With HSEsol, we obtain for Ni4Au (R-3m) (at 8 GPa) (remark: doubtful: the cell isn't fully relaxed) a calculated band gap Eg of 0.0 eV. With HSE06, we obtain for tetragonal intermetallic Zr2MoPd (No. 123) a calculated band gap Eg of 0.0 eV. With HSE06, we obtain for tetragonal magnesium bismuth oxide Mg4Bi2O (No. 139) a calculated band gap Eg of 0.3 eV. With HISS, we obtain for monoclinic Ga2InTeSSe (No. 8) a calculated band gap Eg of 1.7 eV. With GAM, we obtain for tetragonal AgRbCs4O2Te (No. 123) a calculated band gap Eg of 0.7 eV. Calculations on cubic intermetallic AlPb3 (No. 221) with PBEsol yield a calculated band gap Eg of 0.0 eV. Calculations on orthorhombic lanthanum tantalum oxide La3TaO7 (No. 63) (cell parameters taken from Y3TaO7) with HSEsol yield a calculated band gap Eg of 5.2 eV. When unstrained La3TaO7 (orthorhombic weberite, Cmcm) is measured, the band gap is 4.6 eV. With DSH, we obtain for Al2PBi (I-42d) (-1.5% uniaxial strain along [001]) a calculated band gap Eg of 1.3 eV. With HSE06, we obtain for CdHfN2 (I-42d) a calculated band gap Eg of 2.5 eV. Calculations on rhombohedral vanadium diboride (VB2) (No. 166) (cell parameters taken from WB2) with revTPSS yield a calculated band gap Eg of 0.0 eV. Experiment gives unstrained VB2 (P6/mmm) a band gap of 0 eV (a metal, no gap). Calculations on orthorhombic Pb3S2Se (No. 63) with r²SCAN+rVV10 yield a calculated band gap Eg of 0.6 eV. With TM, we obtain for orthorhombic intermetallic Ta3Au (No. 65) a calculated band gap Eg of 0.0 eV. When Ta3Au (A15, Pm-3n) is measured, the band gap is 0 eV (a metal, no gap).